Q: What does MACE-MPA-0+D3(BJ) (machine-learned potential) give for Ga$_{6}$P$_{5}$Sb (Cm)?
A: The elastic-constant Debye temperature T$_{D}$ is 313.0 K.

Q: What does vdW-DF-C09 give for TaAu$_{4}$ (I4/mmm)?
A: The average DOS within approximately ±0.4 eV of the Fermi level is 0.461 states/eV per atom.

Q: What does MACE-MPA-0 (machine-learned potential) give for NbMn$_{4}$P$_{2}$ (100) (P4$_{2}$/mnm) (t$_{film}$ = 13.4 Å)?
A: The surface formation energy is 1.95 J/m^2.

As measured, Ga0.75Al0.25As (alloy, F-43m) has a band gap of 1.81 eV (film, 300 K, direct, reflectivity).
Q: What does r2SCAN meta-GGA give for Ga$_{3}$AlAs$_{4}$ (11$\bar{2}$0) (P3m1) (t$_{film}$ = 6.0 Å)?
A: The computed energy gap is 1.18 eV.

Q: What does HSE06 hybrid DFT give for IrZn$_{15}$ (P$\bar{6}$m2)?
A: The average DOS within approximately ±0.4 eV of the Fermi level is 0.198 states/eV per atom.

Q: What does r2SCAN-L give for an As$_{Si}$ center in Y$_{2}$PtSi$_{3}$ (P6/mmm) (1 of 12 replaced)?
A: The average DOS within approximately ±0.4 eV of the Fermi level is 0.321 states/eV per atom.

Task: estimate the PBEsol+DMFT result for a neutral Sr$_{i}$ center in BaSrMn$_{2}$O$_{5}$ (P4/mmm) (36-site supercell) (remark: not the ground state).
Answer: max. long-lived d moment (PM state) 4.292 μB and largest instantaneous d-shell magnetic moment 4.375 μB

Q: What does r2SCAN+D3(BJ)-ATM give for Sr$_{6}$V$_{4}$AsO$_{15}$ (R3m)?
A: The maximum local spin moment is 0.357 μB.

Task: estimate the r2SCAN meta-GGA result for a neutral V$_{Ge}$ center in Sr$_{5}$Ge$_{2}$Si (I4/mcm) (32-site supercell).
Answer: largest displacement magnitude among host-lattice atoms 0.228 Å

Q: What does r2SCAN meta-GGA give for Al$_{2}$AsSb (11$\bar{2}$0) (P3m1) (t$_{film}$ = 6.3 Å)?
A: The ionisation energy is 5.37 eV.

Task: estimate the WC result for HfTi$_{2}$V$_{2}$N$_{5}$ (001) (I4/mmm) (t$_{film}$ = 10.6 Å).
Answer: electron work function 3.05 eV

Task: estimate the PBEsol+DMFT result for a Zr$_{La}$ center in LaRuAsO (P4/nmm) (doped with 25% zirconium).
Answer: max. long-lived d moment (PM state) 0.042 μB and largest instantaneous d-shell magnetic moment 1.460 μB

Q: What does r2SCAN+rVV10 give for a Fe$_{Hg}$ center in HgO (P3$_{2}$21) (1 of 12 replaced)?
A: The unit-cell edge length a is 3.499 Å, the cell length c is 8.607 Å, the average nearest-neighbor distance at the 2-coordinate dopant site is 1.871 Å and the relative change in volume per atom is -3.536 %.

Q: What does HSEsol give for TaAlN$_{2}$ (11$\bar{2}$0) (P3m1) (t$_{film}$ = 6.2 Å)?
A: The computed energy gap is 1.03 eV.

Task: estimate the r2SCAN meta-GGA result for Pt$_{2}$GeSi$_{2}$ (010) (P2$_{1}$/m) (t$_{film}$ = 7.2 Å).
Answer: average DOS within approximately ±0.2 eV of the Fermi level 0.512 states/eV per atom

Q: What does r2SCAN meta-GGA give for the (100) surface of Zr2Co2Au (P4/mbm) (3.4 Å film)?
A: The total magnetic moment per atom is 0.21 Bohr magnetons per atom.

Task: estimate the DFT (PBEsol) result for a neutral Cu$_{i}$ center in LaSe$_{2}$ (C2/m) (24-site supercell, μ_Se at the Se-rich limit).
Answer: energy of formation 1.74 eV

Task: estimate the r2SCAN meta-GGA result for a neutral V$_{K}$ center in K$_{2}$RuBr$_{6}$ (C2/m) (36-atom host supercell, chemical potentials taken from the elemental phases).
Answer: energy of formation 4.37 eV

Q: What does DFT-LDA give for a Sn$_{Te}$ center in CdI2-type HfTe$_{2}$ (1 of 18 replaced) (remark: doubtful: it includes the strain energy of another functional's geometry)?
A: The substitution energy is 1.91 eV.

Q: What does r2SCAN meta-GGA give for CaScAsO (Pmma)?
A: The computed HOMO-LUMO energy gap ΔE$_{HL}$ is 0.097 eV.

Task: estimate the r2SCAN+D4 result for a neutral Sr$_{i}$ center in Sr$_{2}$CaAg$_{2}$Al$_{7}$ (C2/m) (36-site supercell).
Answer: average DOS within approximately ±0.4 eV of the Fermi level 0.365 states/eV per atom

Task: estimate the HSE06 hybrid DFT result for La$_{2}$BiO$_{5}$ (P1).
Answer: computed maximum bandgap in the neighbourhood of the Fermi energy 2.132 eV and computed HOMO-LUMO energy gap ΔE$_{HL}$ 2.132 eV

Q: What does DFT (PBEsol) give for ZrSe (Cmcm)?
A: The K$_{0}$ is 131 GPa.

Task: estimate the HSE06 hybrid DFT result for a neutral vanadium-on-hafnium antisite (site 2 of 3) in Hf$_{3}$VC$_{2}$As$_{2}$ (P3m1) (32-site supercell).
Answer: average DOS within approximately ±0.4 eV of the Fermi level 0.327 states/eV per atom